Crystal  Case  Theory  Remark  Result
H₃O⁺-assisted cleavage of the Si–N bond of SiF₃-N(SiH₃)₂ (a Si3N4 model cluster) by HF in water  3 additional explicit water molecules, 1 M preassociated etchant, alternative associative pathway, not the lowest path found  ωB97M-V/C-PCM//B3LYP-D4  this method missed its lab check; ωB97M-V's Si-N barriers are far below those from measured etch rates  Gibbs energy barrier at 25 °C (largest rise from the reactants or any minimum reached first) 63.2 kJ/mol
zinc-blende carborundum  substitutional sodium impurity at the silicon site  r2SCAN with HSE06 band edges  a further charge may be stable; a charge may not be stable  lowest stable charge -2 e